Computed values

- alumina (Al2O3), recoiling Al atom, corundum structure, bonded to 6 O, 190-atom cell at 0 K, kicked along [0.05 0.95 -1 -0.04], 38° from pointing at a bonded neighbour, on a line that passes 0.8 Å from the O atom 4.3 Å ahead: r2SCAN molecular dynamics (remark: this method missed its lab check in oxides; from the kinematics of one head-on collision with a free atom) lowest H ion impact energy that can deliver the threshold recoil for any residual damage 118 eV, lowest He ion impact energy that can deliver the threshold recoil for any residual damage 36.4 eV, lowest B ion impact energy that can deliver the threshold recoil for any residual damage 20.1 eV, lowest F ion impact energy that can deliver the threshold recoil for any residual damage 16.9 eV, lowest Ar ion impact energy that can deliver the threshold recoil for any residual damage 17.0 eV, lowest As ion impact energy that can deliver the threshold recoil for any residual damage 21.1 eV
- silicon nitride (Si3N4), recoiling N atom, β-Si3N4 structure, on a threefold axis, bonded to 3 Si, 182-atom cell at 0 K, kicked along [-0.81 1 -0.19 -0.42], 18° from pointing at a bonded neighbour, on a line that passes 0.6 Å from the Si atom 1.6 Å ahead: r2SCAN molecular dynamics (remark: not checked against measurements; from the kinematics of one head-on collision with a free atom) lowest H ion impact energy that can deliver the threshold recoil for any residual damage 124 eV, lowest He ion impact energy that can deliver the threshold recoil for any residual damage 45.0 eV, lowest B ion impact energy that can deliver the threshold recoil for any residual damage 31.6 eV, lowest F ion impact energy that can deliver the threshold recoil for any residual damage 31.8 eV, lowest Ar ion impact energy that can deliver the threshold recoil for any residual damage 40.5 eV, lowest As ion impact energy that can deliver the threshold recoil for any residual damage 58.6 eV
- hafnium oxide (HfO2), recoiling O atom, monoclinic baddeleyite structure, axes a < b < c, β = 99°, bonded to 4 Hf, 192-atom cell at 0 K, kicked about 3° off [001], 50° from pointing at a bonded neighbour, on a line that passes 0.2 Å from the O atom 2.6 Å ahead: r2SCAN molecular dynamics (remark: this method missed its lab check in oxides; may be off, as a trajectory didn't conserve energy well; from the kinematics of one head-on collision with a free atom) lowest H ion impact energy that can deliver the threshold recoil for any residual damage 88.3 eV, lowest He ion impact energy that can deliver the threshold recoil for any residual damage 30.8 eV, lowest B ion impact energy that can deliver the threshold recoil for any residual damage 20.5 eV, lowest F ion impact energy that can deliver the threshold recoil for any residual damage 19.8 eV, lowest Ar ion impact energy that can deliver the threshold recoil for any residual damage 24.1 eV, lowest As ion impact energy that can deliver the threshold recoil for any residual damage 34.0 eV